{"formula": "Si: silicon with 1 As and 2 C added, and 2 Si removed, structure e7daf0", "xc": "PBEsol", "total energy change from the initial state [eV]": -1.67}
{"formula": "dimer-reconstructed HO–Si(NH)(O)–O–Si–SH surface (strain: +0.5%)", "xc": "PBE", "ΔE(strain + steric) [eV per dimer]": 0.88}
{"formula": "RhF₂", "sg": "#14", "xc": "r2SCAN", "magnetization M [Bohr magnetons per atom]": 0.0}
{"formula": "PbSnF₈", "sg": "#51", "xc": "HSE06", "theoretical Eg^dir [eV]": 4.15}
{"formula": "CdBeSi₂Se₆", "sg": "#21", "xc": "r2SCAN+rVV10", "magnetization M [Bohr magnetons per atom]": 0.0}
{"formula": "Ba₂Sb (110)", "sg": "#139", "case": "another cut", "xc": "r2SCAN+rVV10", "surface energy γ [J m⁻²]": 0.6}
{"formula": "Hg₃Se₂F₂", "sg": "#199", "xc": "r2SCAN+rVV10", "magnetization M [Bohr magnetons per atom]": 0.0}
{"formula": "RhZn", "sg": "Pm-3m", "xc": "r2SCAN", "theoretical band gap Eg [eV]": 0.0}